Compound & Space group & System & Functional & Result \\
\hline
ordered Ba0.5Sr0.5LaNO & R3m, #160 & 10% unlike-species pairs, R3m ordering & hybrid DFT (HSE06) & formation enthalpy -1.99 eV per atom \\
Ag3Al & Pm-3m, #221 & - & DFT (r2SCAN) & near-Fermi-level density of states (DOS, window half-width ≈ 0.2 eV) 0.280 states/eV per atom; average electron speed at the Fermi level 12.62 10⁵ m/s; G_Hill 30.30 GPa; modulus of elasticity (Hill average) 83.28 GPa; single-crystal elastic constant C11 125.9 GPa; single-crystal elastic constant C12 102.6 GPa \\
O8Ti2VW & P2/m, #10 & - & DFT (LDA) & near-Fermi-level density of states (DOS, window half-width ≈ 0.4 eV) 0.461 states/eV per atom; spin polarization P close to the Fermi level 43.67 %; maximum spin magnetic moment on a single atom 1.536 μB \\
GeIr & Pnma, #62 & - & DFT (LDA) & near-Fermi-level density of states (DOS, window half-width ≈ 0.2 eV) 0.564 states/eV per atom \\
HfRuBr6 & P-31m & - & rev-vdW-DF2 & G_Hill 8.91 GPa; modulus of elasticity (Hill average) 22.07 GPa; single-crystal elastic constant C11 21.16 GPa; single-crystal elastic constant C12 5.10 GPa; single-crystal elastic constant C13 7.11 GPa \\
wolframite InNbO4 & - & uniaxial strain ∥ [010]: +1% & GW (G0W0 from HSE06) & calculated electronic band gap 5.23 eV \\
Ga2Al4As3Sb3 & P3m1 & - & DFT (LDA) & calculated electronic band gap 0.00 eV \\
In2Se & P-3m1, #164 & - & SevenNet-0 (machine-learned potential) & relative energy E_rel (reference: Pnnm structure) -27.68 meV atom⁻¹ \\